Simulation summary

formula; space group; method; result
BiPtAlO6; P-31c; r²SCAN; "imaginary dielectric function ε_2 (interband only) at 0.5 eV 0.51; imaginary dielectric function ε_2 (interband only) at 0.75 eV 4.8; imaginary dielectric function ε_2 (interband only) at 1 eV 8.1; imaginary dielectric function ε_2 (interband only) at 1.25 eV 9.8; imaginary dielectric function ε_2 (interband only) at 1.5 eV 11; imaginary dielectric function ε_2 (interband only) at 2 eV 3.4"
MnNi5Te; P4/mmm; r²SCAN; "imaginary dielectric function ε_2 (interband only) at 0.5 eV 94; imaginary dielectric function ε_2 (interband only) at 0.75 eV 62; imaginary dielectric function ε_2 (interband only) at 1 eV 58; imaginary dielectric function ε_2 (interband only) at 1.25 eV 46; imaginary dielectric function ε_2 (interband only) at 1.5 eV 40; imaginary dielectric function ε_2 (interband only) at 2 eV 22"
orthorhombic IrGaB; Cmcm, No. 63; r²SCAN; "imaginary dielectric function ε_2 (interband only) at 0.5 eV 20; imaginary dielectric function ε_2 (interband only) at 0.75 eV 22; imaginary dielectric function ε_2 (interband only) at 1 eV 16; imaginary dielectric function ε_2 (interband only) at 1.25 eV 15; imaginary dielectric function ε_2 (interband only) at 1.5 eV 15; imaginary dielectric function ε_2 (interband only) at 2 eV 18"
tetragonal TiV2Ni; P4mm, No. 99; r²SCAN; "imaginary dielectric function ε_2 (interband only) at 0.5 eV 108; imaginary dielectric function ε_2 (interband only) at 0.75 eV 77; imaginary dielectric function ε_2 (interband only) at 1 eV 49; imaginary dielectric function ε_2 (interband only) at 1.25 eV 41; imaginary dielectric function ε_2 (interband only) at 1.5 eV 36; imaginary dielectric function ε_2 (interband only) at 2 eV 24"
tetragonal Fr2TlBr4; I4/mmm, No. 139; r2SCAN+rVV10; "imaginary dielectric function ε_2 (interband only) at 0.5 eV 0.00; imaginary dielectric function ε_2 (interband only) at 0.75 eV 0.00; imaginary dielectric function ε_2 (interband only) at 1 eV 0.00; imaginary dielectric function ε_2 (interband only) at 1.25 eV 0.00; imaginary dielectric function ε_2 (interband only) at 1.5 eV 0.00; imaginary dielectric function ε_2 (interband only) at 2 eV 0.97"
tetragonal MgW4Ir5; P4/mmm, No. 123; r²SCAN; "imaginary dielectric function ε_2 (interband only) at 0.5 eV 38; imaginary dielectric function ε_2 (interband only) at 0.75 eV 28; imaginary dielectric function ε_2 (interband only) at 1 eV 25; imaginary dielectric function ε_2 (interband only) at 1.25 eV 28; imaginary dielectric function ε_2 (interband only) at 1.5 eV 29; imaginary dielectric function ε_2 (interband only) at 2 eV 30"
orthorhombic Ca5YZn6; Cmmm, No. 65; r²SCAN; "imaginary dielectric function ε_2 (interband only) at 0.5 eV 74; imaginary dielectric function ε_2 (interband only) at 0.75 eV 29; imaginary dielectric function ε_2 (interband only) at 1 eV 15; imaginary dielectric function ε_2 (interband only) at 1.25 eV 9.3; imaginary dielectric function ε_2 (interband only) at 1.5 eV 7.3; imaginary dielectric function ε_2 (interband only) at 2 eV 9.2"
1T-lithium vanadium disulfide; -; r²SCAN; "imaginary dielectric function ε_2 (interband only) at 3 eV 6.4; imaginary dielectric function ε_2 (interband only) at 5 eV 7.8"
trigonal LaYRh2Ga2; P-3m1, No. 164; r²SCAN; "imaginary dielectric function ε_2 (interband only) at 3 eV 12; imaginary dielectric function ε_2 (interband only) at 5 eV 4.2"
monoclinic La3Pt7Si4; C2/m, No. 12; r²SCAN; "imaginary dielectric function ε_2 (interband only) at 0.5 eV 57; imaginary dielectric function ε_2 (interband only) at 0.75 eV 41; imaginary dielectric function ε_2 (interband only) at 1 eV 36; imaginary dielectric function ε_2 (interband only) at 1.25 eV 26; imaginary dielectric function ε_2 (interband only) at 1.5 eV 19; imaginary dielectric function ε_2 (interband only) at 2 eV 17"
hexagonal YAgGa; P-6m2, No. 187; r²SCAN; "imaginary dielectric function ε_2 (interband only) at 0.5 eV 36; imaginary dielectric function ε_2 (interband only) at 0.75 eV 40; imaginary dielectric function ε_2 (interband only) at 1 eV 38; imaginary dielectric function ε_2 (interband only) at 1.25 eV 27; imaginary dielectric function ε_2 (interband only) at 1.5 eV 23; imaginary dielectric function ε_2 (interband only) at 2 eV 18"
hexagonal Hf6AlP2; P-62m, No. 189; r²SCAN; "imaginary dielectric function ε_2 (interband only) at 0.5 eV 41; imaginary dielectric function ε_2 (interband only) at 0.75 eV 33; imaginary dielectric function ε_2 (interband only) at 1 eV 25; imaginary dielectric function ε_2 (interband only) at 1.25 eV 27; imaginary dielectric function ε_2 (interband only) at 1.5 eV 34; imaginary dielectric function ε_2 (interband only) at 2 eV 28"
Ti2Nb6Ru; C2/m; r²SCAN; "imaginary dielectric function ε_2 (interband only) at 0.5 eV 178; imaginary dielectric function ε_2 (interband only) at 0.75 eV 83; imaginary dielectric function ε_2 (interband only) at 1 eV 46; imaginary dielectric function ε_2 (interband only) at 1.25 eV 36; imaginary dielectric function ε_2 (interband only) at 1.5 eV 30; imaginary dielectric function ε_2 (interband only) at 2 eV 29"
tetragonal BaPt2GaSn; P4/nmm, No. 129; r²SCAN; "imaginary dielectric function ε_2 (interband only) at 3 eV 8.8; imaginary dielectric function ε_2 (interband only) at 5 eV 6.3"
tetragonal BaIr2In2; I4/mmm, No. 139; r²SCAN; "imaginary dielectric function ε_2 (interband only) at 3 eV 12; imaginary dielectric function ε_2 (interband only) at 5 eV 6.1"
Sr2CaAu4Ga3; P-4m2; r²SCAN; "imaginary dielectric function ε_2 (interband only) at 0.5 eV 83; imaginary dielectric function ε_2 (interband only) at 0.75 eV 61; imaginary dielectric function ε_2 (interband only) at 1 eV 28; imaginary dielectric function ε_2 (interband only) at 1.25 eV 20; imaginary dielectric function ε_2 (interband only) at 1.5 eV 25; imaginary dielectric function ε_2 (interband only) at 2 eV 12"
Ba2PtCuAl4; Amm2; r²SCAN; "imaginary dielectric function ε_2 (interband only) at 3 eV 8.9; imaginary dielectric function ε_2 (interband only) at 5 eV 5.5"
orthorhombic Mg3Pd2Sn; Cmmm, No. 65; r²SCAN; "imaginary dielectric function ε_2 (interband only) at 3 eV 12; imaginary dielectric function ε_2 (interband only) at 5 eV 5.4"
Zr2Ni7; C2/m; r²SCAN; "imaginary dielectric function ε_2 (interband only) at 3 eV 18; imaginary dielectric function ε_2 (interband only) at 5 eV 9.4"
Pt5Cu2In; Pbam; r²SCAN; "imaginary dielectric function ε_2 (interband only) at 3 eV 10; imaginary dielectric function ε_2 (interband only) at 5 eV 5.4"
hexagonal Hf2CAs; P63/mmc, No. 194; r²SCAN; "imaginary dielectric function ε_2 (interband only) at 0.5 eV 17; imaginary dielectric function ε_2 (interband only) at 0.75 eV 7.4; imaginary dielectric function ε_2 (interband only) at 1 eV 7.0; imaginary dielectric function ε_2 (interband only) at 1.25 eV 7.8; imaginary dielectric function ε_2 (interband only) at 1.5 eV 8.3; imaginary dielectric function ε_2 (interband only) at 2 eV 14"
orthorhombic La2RhIn; Pnma, No. 62; r²SCAN; "imaginary dielectric function ε_2 (interband only) at 0.5 eV 69; imaginary dielectric function ε_2 (interband only) at 0.75 eV 46; imaginary dielectric function ε_2 (interband only) at 1 eV 31; imaginary dielectric function ε_2 (interband only) at 1.25 eV 21; imaginary dielectric function ε_2 (interband only) at 1.5 eV 18; imaginary dielectric function ε_2 (interband only) at 2 eV 16"
C; P63/mmc; r2SCAN+rVV10; "imaginary dielectric function ε_2 (interband only) at 0.5 eV 15; imaginary dielectric function ε_2 (interband only) at 0.75 eV 14; imaginary dielectric function ε_2 (interband only) at 1 eV 9.2; imaginary dielectric function ε_2 (interband only) at 1.25 eV 7.5; imaginary dielectric function ε_2 (interband only) at 1.5 eV 6.7; imaginary dielectric function ε_2 (interband only) at 2 eV 5.6"
rhombohedral V2CS; R-3m, No. 166; r²SCAN; "imaginary dielectric function ε_2 (interband only) at 0.5 eV 66; imaginary dielectric function ε_2 (interband only) at 0.75 eV 53; imaginary dielectric function ε_2 (interband only) at 1 eV 49; imaginary dielectric function ε_2 (interband only) at 1.25 eV 29; imaginary dielectric function ε_2 (interband only) at 1.5 eV 25; imaginary dielectric function ε_2 (interband only) at 2 eV 17"